When SnSi4 (R3m, no. 160) (-0.75% biaxial strain in the (0001) plane) is calculated with DFT-PBEsol, the energy relative to the unstrained structure is 1.268 meV/atom and the avg. in-plane stress (+ = tension) is -1.214 GPa.
We ran SevenNet-0+D3(BJ) (machine-learned potential) on Al2YScN4 (P2/m, no. 10) (-3% biaxial strain in the (010) plane) and found that its energy relative to the unstrained structure is 23.26 meV/atom and its avg. in-plane stress (+ = tension) is -11.97 GPa.
We ran DFT (LDA) on CuAu-ordered GaInSb2 (+0.5% biaxial strain in the (001) plane) and found that its energy relative to the unstrained structure is 0.208 meV/atom and its avg. in-plane stress (+ = tension) is 0.362 GPa.
We ran DFT (r2SCAN) on Hf2SrBaO6 (P4/mmm, no. 123) (+4.5% shear strain between [110] and [001]) and found that its energy relative to the unstrained structure is 8.417 meV/atom and its σ_shear is 4.245 GPa.